Simulation summary

Crystal, Space group, System, Functional, Remark, Magnetic moment per atom [Bohr magnetons per atom]
La2FeAlO6, No. 225, at a pressure of 12 GPa, PBE+U, -, 0.50
WV3O8, No. 65, -, DFT (PBEsol), -, 0.41
AlCoPtNi, No. 47, -1% uniaxial strain parallel to [001], DFT (PBE), -, 0.44
Fe2RhAl, No. 123, -, DFT-LDA, -, 1.04
CrTiHfN3, No. 107, "+2.25% shear, axes [110] and [001]", DFT (PBE), -, 0.38
MnCoPdPt, No. 25, -, DFT-LDA, not the ground state, 1.51
Fe2PBr, No. 99, AFM stacking of FM (110) layers, DFT-LDA, -, 0.00
MnFeGe, No. 194, "+1% (0001) biaxial strain, out-of-plane dimension fixed", LAK, -, 1.88